Computed values

Task: estimate the r²SCAN+rVV10 result for the reaction PH3(g) → PH2* + H* (dissociative adsorption) at the two atoms of one dimer (bare Si and bare Si) on clean Si(001)-2×1 having a lone phosphorus atom in the subsurface position just under the site (lateral cell area of 2.36 nm²).
Answer: transition-state interatomic distance of the P–Si bond made in the reaction 2.28 Å, transition-state interatomic distance of the H–Si bond made in the reaction 2.08 Å, transition-state interatomic distance of the P–H bond broken in the reaction 1.56 Å and lower bound on the imaginary frequency of the transition state 890 1/cm

Task: estimate the harmonic transition-state theory on r²SCAN+rVV10//rev-vdW-DF2 result for TiNF3* + H* → TiNF2* + HF* on TiN(100) (N/Ti termination) (remark: the same calculation in rev-vdW-DF2 missed its lab check on barriers; freeing the products takes more than this barrier; a reactant or product has no intact minimum).
Answer: log10 of the forward rate coefficient in s⁻¹ per surface site at 200 °C, for unit coverages of the reactants -8.0, log10 of the forward rate coefficient in s⁻¹ per surface site at 300 °C, for unit coverages of the reactants -4.3 and log10 of the forward rate coefficient in s⁻¹ per surface site at 400 °C, for unit coverages of the reactants -1.7

Q: What does PBEsol give for the band of the N-C stretch of CH3 bonded to N (mixed with the skeletal bend at N bonded to two C and Hf; the highest in wavenumber of 3 such; one mode per cell) at the reacting site after the step N-H* + Hf(NEtMe)4 → N-Hf(NEtMe)3* + HNEtMe on β-Si3N4(0001) with surface densities of 6.0 nm⁻² for NH2 and 6.0 nm⁻² for NH (A_cell = 1.5 nm²) (remark: the product may have lower forms)?
A: The average interatomic distance in the bonds that stretch is 1.446 Å.

Q: What does r²SCAN give for substitutional Cu on Si sites at the (101) twin boundary of MnP-type NiSi (on the most open Si site of the GB, 1 solute/1.01 nm²) (remark: not checked against measurements)?
A: The bulk-to-segregation-site energy difference for the solute, substitutional in bulk NiSi as reference (negative = exothermic segregation) is 0.09 eV.